formula  symmetry  system  functional  remark  result
ZrMoS4  -  freestanding sheet, +1.2% biaxial strain in its plane  PBE  -  strain energy 3.708 meV/atom; mean in-plane stress (σxx + σyy)/2 (negative in compression) 1.451 N/m
FeRu  P4/nmm  +1.5% biaxial strain in the (001) plane  MACE-MPA-0 (machine-learned potential)  -  strain energy 4.233 meV/atom; average in-plane stress (σxx + σyy)/2 (tensile > 0) 3.490 GPa
MgS  P3m1  -1% biaxial strain in the (0001) plane  PBE  -  strain energy 1.481 meV/atom; average in-plane stress (σxx + σyy)/2 (tensile > 0) -1.036 GPa
MnFePtNi5  P4/mmm  -1% biaxial strain in the (100) plane  MACE-MPA-0 (machine-learned potential)  -  strain energy 2.120 meV/atom; average in-plane stress (σxx + σyy)/2 (tensile > 0) -2.897 GPa
thortveitite-type Y2Si2O7  -  -2% biaxial strain in the (100) plane  PBEsol  -  strain energy 6.181 meV/atom; average in-plane stress (σxx + σyy)/2 (tensile > 0) -3.740 GPa
monoclinic CoGe  C2/m  -2.4% biaxial strain in the (001) plane, other dimensions held  PBEsol  doubtful  strain energy 20.34 meV/atom
SiGe  Cm  +1.2% uniaxial strain along [010]  CHGNet 0.3.0 (machine-learned potential)  -  strain energy 0.301 meV/atom; uniaxial normal stress (compression negative) 0.339 GPa
Zn3SiO5  P4/nmm  -0.5% biaxial strain in the (001) plane  PET-OMAD-S (machine-learned potential)  -  strain energy 0.340 meV/atom; average in-plane stress (σxx + σyy)/2 (tensile > 0) -1.040 GPa
Fe  I4/mmm  +2.4% uniaxial strain along [001]  EAM (force field)  doubtful  strain energy 1.173 meV/atom; uniaxial normal stress (compression negative) 1.389 GPa
Sc3Zn2InO8  Cm  +1.5% biaxial strain in the (010) plane  MACE-MPA-0 (machine-learned potential)  -  strain energy 3.564 meV/atom; average in-plane stress (σxx + σyy)/2 (tensile > 0) 2.969 GPa
Y2ScInN4  R3m  -3.6% biaxial strain in the (0001) plane  SevenNet-l3i5 (machine-learned potential)  -  strain energy 41.89 meV/atom; average in-plane stress (σxx + σyy)/2 (tensile > 0) -14.25 GPa
MgCd2ZnSe4  Amm2  -3.6% uniaxial strain along [100]  PET-OMAD-S+D3(BJ) (machine-learned potential)  -  strain energy 5.004 meV/atom; uniaxial normal stress (compression negative) -1.772 GPa
Fe3CoPtNi  P4mm  -0.5% biaxial strain in the (001) plane  SevenNet-l3i5 (machine-learned potential)  -  strain energy 0.335 meV/atom; average in-plane stress (σxx + σyy)/2 (tensile > 0) -0.919 GPa
GeSi3O8  Immm  +0.75% biaxial strain in the (001) plane  MACE-MPA-0 (machine-learned potential)  -  strain energy 2.244 meV/atom; average in-plane stress (σxx + σyy)/2 (tensile > 0) 5.545 GPa
In7GaAsSb7  R3m  -1.2% uniaxial strain along [0001]  PBE  -  strain energy 1.013 meV/atom; uniaxial normal stress (compression negative) -0.740 GPa
MnCo7  P4/mmm  +2.4% biaxial strain in the (001) plane, other dimensions held  PET-OMat-S (machine-learned potential)  -  strain energy 12.36 meV/atom; average in-plane stress (σxx + σyy)/2 (tensile > 0) 7.466 GPa
VNb2TaO8  Cmm2  -0.5% biaxial strain in the (001) plane  PET-OMat-S (machine-learned potential)  -  strain energy 0.575 meV/atom; average in-plane stress (σxx + σyy)/2 (tensile > 0) -1.527 GPa
AuAgHg2  Pmm2  -2.25% biaxial strain in the (001) plane  vdW-DF-cx  doubtful: it includes the strain energy of another functional's geometry  strain energy 8.781 meV/atom
NbWMo2Se8  Pmm2  +1.5% biaxial strain in the (010) plane  PBE+D3(BJ)  -  strain energy 5.613 meV/atom; average in-plane stress (σxx + σyy)/2 (tensile > 0) 3.081 GPa
Pb3Se2Te  Immm  -0.8% uniaxial strain along [010]  PET-OMat-S (machine-learned potential)  -  strain energy 0.645 meV/atom; uniaxial normal stress (compression negative) -0.816 GPa
ZrSnS4  P3m1  +3% shear strain between [1-100] and [0001]  LDA  -  strain energy 0.522 meV/atom; shear stress 0.251 GPa
MoCrO6  Amm2  +0.75% biaxial strain in the (001) plane  MACE-MPA-0 (machine-learned potential)  -  strain energy 0.543 meV/atom; average in-plane stress (σxx + σyy)/2 (tensile > 0) 0.748 GPa
LaScBiAlO6  R3  +1.8% shear strain between [11-20] and [1-100]  PET-OMAD-S (machine-learned potential)  -  strain energy 1.067 meV/atom; shear stress 1.282 GPa
HgIn  R-3m  -1.5% biaxial strain in the (0001) plane  PBE  doubtful  strain energy 1.260 meV/atom